{"formula": "a-InZnO (In:Zn = 1:5)", "case": "Zn atom (bonded to 4 O; 3.53 Å from the defect) at interstitial H (charge -1; as a hydroxyl; nearest metals Zn at 2.3 Å, Zn at 2.3 Å, Zn at 2.5 Å, Zn at 2.5 Å and In at 2.6 Å)", "xc": "r2SCAN", "remark": "such values missed their lab check; a learned potential made the glass; it may ionize in a larger cell; metals trap two of the electrons, and in HSE06 such forms are almost never as stable as charge +1", "C_Q(⁶⁷Zn) [MHz]": 33.2, "asymmetry parameter η of the electric field gradient tensor": 0.51}
{"formula": "amorphous oxide with a metal composition of In:Ga:Zn = 1:2:1", "case": "O atom (bonded to 3 In and 1 Zn at 1.96 to 2.39 Å), defect-free, quenched sample 8", "xc": "r²SCAN with semicore states", "remark": "such values missed their lab check; a learned potential made the glass; the sign means little, as η is near 1", "NQCC C_Q for ¹⁷O [MHz]": -2.20}